DFT results

A surface Zn atom (bonded to H and 3 O; 1.7 Å below the adsorbate-free surface's top heavy atom) beside intact adsorbed SiHMe3 on bare amorphous InGaZnO₄ substrate (coverage 0.86 per nm²) was studied in r2SCAN ΔSCF on r2SCAN+rVV10 geometries (remark: its lab check passed, but had no case like this; one small patch, and a learned potential made the glass; at best metastable, as a reacted form is lower), where its Zn 2p3/2 binding energy shift relative to the substrate peak equals 0.51 eV, its initial-state contribution to the Zn 2p3/2 core-level shift relative to the substrate peak equals 0.62 eV and its core-hole screening contribution to the Zn 2p3/2 BE shift relative to the substrate signal equals -0.11 eV.

Within r2SCAN ΔSCF on r2SCAN+rVV10 geometries, a Zn atom (in HOZn; bonded to O, and to 2 O of the surface) of the adsorbed product of the step O-ZnEt* + H2O → O-Zn(OH)* + C2H6 (earlier: ZnEt2 binds at O-H and loses Et as C2H6) on hydroxylated wurtzite ZnO(0001) (5.6 bridging OH/nm²) (coverage 0.92 per nm²) (remark: not checked against measurements; the slab has an unscreened polarization field; the product may have lower forms) is found to have a core-level Zn 2p3/2 binding-energy shift (relative to Zn bonded to 2 C in gaseous ZnEt2) of -3.37 eV, an initial-state part of the Zn 2p3/2 shift (relative to Zn bonded to 2 C in gaseous ZnEt2) of -2.44 eV and a final-state (screening) part of the Zn 2p3/2 shift (relative to Zn bonded to 2 C in gaseous ZnEt2) of -0.93 eV.